Computed values

We ran LAK ΔSCF on r²SCAN geometries on a Ga atom (with a share of the trapped electrons; neighbours O at 1.88, 1.90 and 1.96 Å; nearest metal In at 2.71 Å; 1.75 Å from the defect) at an O vacancy with one H 2.7 Å away (charge -1; as H on metal; the missing O was bonded to 2 In and 1 Ga; the metals nearest to the vacant site are In at 1.5 Å, Ga at 1.7 Å, In at 2.9 Å, Zn at 3.2 Å and In at 3.3 Å) in amorphous mixed oxide of indium, gallium and zinc in the atomic proportions 3:1:1 (remark: not checked against measurements; a learned potential made the glass; metals trap two of the electrons, and in HSE06 such forms are almost never as stable as charge +1; includes a lasting rearrangement of the glass; without the cell's charged background, about 0.2 eV higher per unit of positive charge) and found that its core-level Ga 2p binding-energy shift (relative to its element's mean in the defect-free film) is -0.21 eV.

We ran r²SCAN+rVV10 on the band of the umbrella of CH3 bonded to N (4 modes per cell) at the reacting site after the step Hf-O-H* + SiH(NMe2)3 → Hf-O-SiH(NMe2)2* + HNMe2 (earlier: HfCl4 binds at O-H and loses Cl as HCl, then H2O replaces the grafted group's Cl with OH, releasing HCl (three times)) on alpha-cristobalite SiO2 (101) surface carrying 4.9 × 10¹⁴ single silanols/cm² (1.6 nm² supercell) (remark: such values missed their lab check in r2SCAN+rVV10; the product may have lower forms) and found that its harmonic wavenumber of the band's lowest mode is 1429 cm-1 and its harmonic wavenumber of the band's highest mode is 1462 cm-1.

We ran HSE06 ΔSCF on r²SCAN+rVV10 geometries on a Br atom (in Br3Zr; bonded to Zr, and to Zr of the surface) of the adsorbed product of the step O-H* + ZrBr4 → O-ZrBr3* + HBr on surface-hydroxylated m-ZrO2(-111) (4.5 OH_br/nm²) (areal coverage of 0.75 per square nanometer) (remark: its lab check passed, but had no case like this; the product may have lower forms) and found that its core-level Br 3d5/2 binding energy (from the vacuum level of the adsorbate-free surface, calibrated to one measured line) is 73.14 eV.

We ran PBEsol ΔSCF on r²SCAN+rVV10 geometries on an N atom (in C9H17N2Zr; bonded to 2 C and Zr; one of 2 alike) of reacted ZrCp(NMe2)3 (split into C9H17FN2Zr (with F from the slab, on F) and C2H6N (on Si)) on Si(100)-(2×1), with one F on each dimer atom (coverage 0.85 per nm²) (remark: not checked against measurements; other products may be lower) and found that its core-level N 1s binding-energy shift (relative to N bonded to 2 C and Zr in gaseous ZrCp(NMe2)3, a mean over 3 such atoms) is 0.37 eV.